{"formula": "In₂AlGaAs₂Sb₂", "sg": "Pm, No. 6", "case": "+1.5% isotropic strain within the (001) plane", "xc": "GW (G₀W₀@r2SCAN)", "calculated lowest direct band-gap energy E_dir [eV]": 0.477}
{"formula": "dititanium carbide", "sg": "P3̄1m, No. 162", "case": "in the W₂C lattice", "xc": "PBEsol+DMFT", "calculated band gap [eV]": 0.0}